First-principles data

Formula  Space group  Functional  Result
tetragonal Ga4Rh3  No. 123  BEEF-vdW  crystal density 8.89 g cm⁻³; DOS at the Fermi level 0.51 per eV per atom
orthorhombic Rh3Ru7La10BaSi8O  No. 38  r2SCAN  crystal density 6.66 g cm⁻³; formation energy with respect to competing phases 46 meV per atom; atomization energy per atom 5.69 eV/atom; DOS at the Fermi level 0.44 per eV per atom
InAsS  P3m1  optB86b-vdW  crystal density 4.81 g cm⁻³; formation energy with respect to competing phases 50 meV per atom
tetragonal AlNaSe2  No. 140  r2SCAN  crystal density 3.73 g cm⁻³; formation energy with respect to competing phases 24 meV per atom; atomization energy per atom 3.64 eV/atom